Computed values

| Crystal | Case | Theory | Remark | Result |
|---|---|---|---|---|
| gaseous AlCl2(NHMe) | name: dichloro(methylamido)aluminium | G0W0@ωB97X-D3(BJ)//ωB97X-D3(BJ) | - | binding energy of occupied level 1, counted from the highest, with levels of like energy grouped 9.8 eV |
| gaseous Ir(NMe2) | name: (dimethylamido)iridium | G0W0@ωB97X-D3(BJ)//ωB97X-D3(BJ) | not checked against measurements | binding energy of occupied level 1, counted from the highest, with levels of like energy grouped 7.2 eV; binding energy of occupied level 2, counted from the highest, with levels of like energy grouped 7.5 eV; binding energy of occupied level 3, counted from the highest, with levels of like energy grouped 7.9 eV; binding energy of occupied level 4, counted from the highest, with levels of like energy grouped 8.1 eV; binding energy of occupied level 5, counted from the highest, with levels of like energy grouped 8.7 eV; binding energy of occupied level 6, counted from the highest, with levels of like energy grouped 8.9 eV |
| gaseous AlF3(py) | name: trifluoro(pyridine)aluminium | G0W0@ωB97X-D3(BJ)//ωB97X-D3(BJ) | - | binding energy of occupied level 1, counted from the highest, with levels of like energy grouped 11.1 eV |
| gaseous Y(OMe)3 | name: trimethoxoyttrium | G0W0@ωB97X-D3(BJ)//ωB97X-D3(BJ) | not checked against measurements | binding energy of occupied level 1, counted from the highest, with levels of like energy grouped 9.7 eV; binding energy of occupied level 2, counted from the highest, with levels of like energy grouped 10.1 eV; binding energy of occupied level 3, counted from the highest, with levels of like energy grouped 14.1 eV; binding energy of occupied level 4, counted from the highest, with levels of like energy grouped 14.7 eV; binding energy of occupied level 5, counted from the highest, with levels of like energy grouped 14.9 eV; binding energy of occupied level 6, counted from the highest, with levels of like energy grouped 21.2 eV |
| gaseous ZnF(NH2) | name: amidofluorozinc | G0W0@ωB97X-D3(BJ)//ωB97X-D3(BJ) | - | binding energy of occupied level 1, counted from the highest, with levels of like energy grouped 10.1 eV |
| gaseous P(NHMe)3 | name: tris(methylamino)phosphine | G0W0@ωB97X-D3(BJ)//ωB97X-D3(BJ) | - | binding energy of occupied level 1, counted from the highest, with levels of like energy grouped 8.1 eV; binding energy of occupied level 2, counted from the highest, with levels of like energy grouped 8.8 eV; binding energy of occupied level 3, counted from the highest, with levels of like energy grouped 9.8 eV; binding energy of occupied level 4, counted from the highest, with levels of like energy grouped 10.7 eV; binding energy of occupied level 5, counted from the highest, with levels of like energy grouped 12.5 eV; binding energy of occupied level 6, counted from the highest, with levels of like energy grouped 13.0 eV |
| gaseous PtCp2 | name: bis(cyclopentadienyl)platinum | G0W0@ωB97X-D3(BJ)//ωB97X-D3(BJ) | not checked against measurements | binding energy of occupied level 1, counted from the highest, with levels of like energy grouped 6.7 eV; binding energy of occupied level 2, counted from the highest, with levels of like energy grouped 8.3 eV; binding energy of occupied level 3, counted from the highest, with levels of like energy grouped 8.6 eV; binding energy of occupied level 4, counted from the highest, with levels of like energy grouped 8.7 eV; binding energy of occupied level 5, counted from the highest, with levels of like energy grouped 9.2 eV; binding energy of occupied level 6, counted from the highest, with levels of like energy grouped 10.5 eV |
| gaseous YCl3(NCMe) | name: (acetonitrile)trichloroyttrium | G0W0@ωB97X-D3(BJ)//ωB97X-D3(BJ) | not checked against measurements | binding energy of occupied level 1, counted from the highest, with levels of like energy grouped 10.8 eV; binding energy of occupied level 2, counted from the highest, with levels of like energy grouped 11.1 eV; binding energy of occupied level 3, counted from the highest, with levels of like energy grouped 11.6 eV; binding energy of occupied level 4, counted from the highest, with levels of like energy grouped 12.0 eV; binding energy of occupied level 5, counted from the highest, with levels of like energy grouped 14.8 eV; binding energy of occupied level 6, counted from the highest, with levels of like energy grouped 16.7 eV |
| gaseous Sc(MeCp) | name: (methylcyclopentadienyl)scandium | G0W0@ωB97X-D3(BJ)//ωB97X-D3(BJ) | not checked against measurements | binding energy of occupied level 1, counted from the highest, with levels of like energy grouped 5.7 eV; binding energy of occupied level 2, counted from the highest, with levels of like energy grouped 5.8 eV; binding energy of occupied level 3, counted from the highest, with levels of like energy grouped 8.6 eV; binding energy of occupied level 4, counted from the highest, with levels of like energy grouped 8.8 eV; binding energy of occupied level 5, counted from the highest, with levels of like energy grouped 12.5 eV; binding energy of occupied level 6, counted from the highest, with levels of like energy grouped 12.8 eV |
| gaseous MoO2Cl(NH2) | name: amidochlorodioxomolybdenum | G0W0@ωB97X-D3(BJ)//ωB97X-D3(BJ) | not checked against measurements | binding energy of occupied level 1, counted from the highest, with levels of like energy grouped 11.1 eV; binding energy of occupied level 2, counted from the highest, with levels of like energy grouped 11.7 eV; binding energy of occupied level 3, counted from the highest, with levels of like energy grouped 12.0 eV; binding energy of occupied level 4, counted from the highest, with levels of like energy grouped 12.0 eV; binding energy of occupied level 5, counted from the highest, with levels of like energy grouped 12.6 eV; binding energy of occupied level 6, counted from the highest, with levels of like energy grouped 13.5 eV |
| gaseous V(OH)(OEt)3 | name: triethoxo(hydroxo)vanadium | G0W0@ωB97X-D3(BJ)//ωB97X-D3(BJ) | not checked against measurements | binding energy of occupied level 1, counted from the highest, with levels of like energy grouped 8.1 eV; binding energy of occupied level 2, counted from the highest, with levels of like energy grouped 10.1 eV; binding energy of occupied level 3, counted from the highest, with levels of like energy grouped 10.7 eV; binding energy of occupied level 4, counted from the highest, with levels of like energy grouped 11.0 eV; binding energy of occupied level 5, counted from the highest, with levels of like energy grouped 11.5 eV; binding energy of occupied level 6, counted from the highest, with levels of like energy grouped 11.8 eV |
| gaseous VO(OEt)3 | name: triethoxooxovanadium | G0W0@ωB97X-D3(BJ)//ωB97X-D3(BJ) | not checked against measurements | binding energy of occupied level 1, counted from the highest, with levels of like energy grouped 10.0 eV; binding energy of occupied level 2, counted from the highest, with levels of like energy grouped 10.5 eV; binding energy of occupied level 3, counted from the highest, with levels of like energy grouped 11.1 eV; binding energy of occupied level 4, counted from the highest, with levels of like energy grouped 11.6 eV; binding energy of occupied level 5, counted from the highest, with levels of like energy grouped 12.3 eV; binding energy of occupied level 6, counted from the highest, with levels of like energy grouped 13.1 eV |